r2SCAN gives orthorhombic Cd8Hg2Au4Pd3Rh2 (Cmmm, no. 65) a mean atomic volume of 18.1 Å³/atom. G0W0@r2SCAN, before the exciton predicts that orthorhombic CdBaSiSe4 (Ama2, no. 40) has a calculated G0W0 band gap without excitonic effects of 3.66 eV. HSE06 gives Ga2GeO5 (Pnnm) a calculated minimum direct band gap of 4.50 eV, a calculated band gap including spin-orbit coupling of 4.50 eV, a density of 4.92 g/cc and a formation energy with respect to competing phases of -4 meV atom⁻¹. Measurements on Ga2GeO5 (Pnnm) find a density of 4.98 g/cm³. r2SCAN predicts that orthorhombic CdB4O7 (Pmn21, no. 31) has a formation energy per atom of -2.37 eV/atom. r2SCAN with independent particles and HSE06's gap gives monoclinic Ir8Sc7K15O30 (C2/m, no. 12) (gap: HSE06, wavelength: 589, thickness: 500) a spread in the absorption edge across light polarizations of 0.58 eV, an abs. coeff. (589 nm) of 0.00 per μm, a maximum theoretical power conversion efficiency (PCE) of a solar absorber layer 500 nm thick of 0.6 %, an ε_∞ (IPA) of 4.26 and an Abbe coefficient of 26.7. r2SCAN gives the (0001) surface of D019 WCo3 (P63/mmc) an E_ad (intact NH3, r2SCAN) of -1.09 eV. B3LYP gives PrCu16Zn7AlGe7S32 (P1) (remark: 4f moments left out) a net spin moment of 0.00 μB per atom. r2SCAN gives orthorhombic GdBaB3C3F (Cmce, no. 64) a shear elastic modulus of 82 GPa and a Young's modulus of elasticity of 205 GPa. r2SCAN predicts that orthorhombic AlPt5Sc2 (Pbam, no. 55) has a mean atomic volume of 15.8 Å³/atom. r2SCAN gives Bi5Ru2O12 (C2/m) a formation energy per atom of -1.23 eV/atom. r2SCAN predicts that Ra4Bi2RhIrO10 (C2) has a net spin moment of 0.00 μB per atom. r2SCAN+rVV10 predicts that MgGa4As2S4 (I-42d) has a net spin moment of 0.00 μB per atom. r2SCAN predicts that La3B3N (C2/m) (remark: the magnetic order is undecided) has a net spin moment of 0.06 μB per atom. r2SCAN+D4 predicts that trigonal Bi4GeSe7 (P-3m1, no. 164) has a mean atomic volume of 28.2 Å³/atom. r2SCAN predicts that cubic perovskite CdCsF3 has an ε_∞ (r2SCAN) of 2.53. r2SCAN gives La3Y8Cr4ThN20 (P422) a mean atomic volume of 13.1 Å³/atom. r2SCAN predicts that interstitial He in monoclinic Nb4Ti2CaN10 (Cm, no. 8) has a net cell magnetic moment change ΔM for one added He atom of 0.00 μB. r2SCAN gives triclinic Zr11HgPb12O36(010) (P1, no. 1) (remark: may be polar) a γ_surf of 0.84 J/m^2. r2SCAN+U+rVV10 gives orthorhombic Ti2O3F2 (Cmmm, no. 65) a formation energy per atom of -3.40 eV/atom. r2SCAN gives a neutral O vacancy in Gd2TiO5 (Pnma) (O-rich) a formation enthalpy of 5.92 eV. r2SCAN gives tetragonal Al2Ga3Ru5Fe5Ta5 (P4/nmm, no. 129) (remark: the magnetic order is undecided) a maximum local moment m_max of 2.07 μB, a net magnetization of 0.02 T and an unsigned degree of spin polarisation at E_F of 9 %. r2SCAN gives monoclinic Au2NbTi2B4(001) (P21/m, no. 11) (remark: on (001), next to Au) a DFT-r2SCAN reaction barrier for H2O dissociation starting from the free molecule and clean surface of 1.24 eV, an E_a(H2O* dissociation, r2SCAN) of 1.53 eV, a transition-state (TS) energy for H2O splitting at the r2SCAN level of 1.24 eV and a r2SCAN dissociative adsorption energy of H2O (adjacent fragments) of 0.63 eV. r2SCAN predicts that Cr2Zr2SnO12 (Pbcn) has a density of 3.35 g/cc and a cohesive energy (E_coh) of 5.63 eV/atom. r2SCAN gives tetragonal Al4CO4 (I-4, no. 82) a calculated band gap of 3.75 eV.